First-principles data

Formula; Symmetry; System; Functional; Volume [Å³ per atom]
AlGaSnBi₂; P4/nmm; 1 + 1 superlattice; DFT-PBEsol; 25.6